DFT results

Formula	Space group	System	Functional	Result
Pt$_{2}$Mg$_{3}$LiAs	Cmme	-	DFT (r2SCAN)	volumetric mass density 7.40 g/cm^3; E$_{hull}$ (compound itself excluded from the hull) 187 meV atom⁻¹; crystal binding energy relative to isolated atoms 3.71 eV per atom; electronic density of states at the Fermi level N(E$_{F}$) 0.25 per eV per atom
TlMo6Se6S2	R-3	-	DFT (r2SCAN)	volumetric mass density 6.71 g/cm^3; crystal binding energy relative to isolated atoms 4.46 eV per atom; electronic density of states at the Fermi level N(E$_{F}$) 0.535 per eV per atom
AuRb$_{3}$Te	Cmcm	-	r2SCAN+rVV10	volumetric mass density 4.48 g/cm^3; E$_{hull}$ (compound itself excluded from the hull) 93 meV atom⁻¹; crystal binding energy relative to isolated atoms 2.49 eV per atom
Na4Cu2S3	C2/m	no spin	DFT (r2SCAN)	volumetric mass density 2.52 g/cm^3; crystal binding energy relative to isolated atoms 3.23 eV per atom